Computed values

When amorphous SnO2 containing an H_i defect (in charge state -1, bonded as H–O(Sn)2 with O–Sn distances 2.12, 2.19 Å, next O 2.16 Å from H) is calculated with r2SCAN (remark: a learned potential made the glass; this method's wavenumbers just missed their lab check), the harmonic O–H bond-stretching wavenumber is 3621 cm-1, the d_O-H is 0.973 Å and the Bader atomic charge of H is 0.61 e.

We ran r2SCAN on amorphous indium gallium magnesium oxide (In:Ga:Mg = 1:1:1 in atomic ratio) with interstitial hydrogen (charge +1 (hydroxyl), O–Mg bond length 2.04 Å, O–In 2.19 and 2.51 Å, H to next O 2.0 Å) (remark: a learned potential made the glass; this method's wavenumbers just missed their lab check) and found that its harmonic O–H bond-stretching wavenumber is 3498 cm-1, its d_O-H is 0.978 Å and its Bader atomic charge of H is 0.58 e.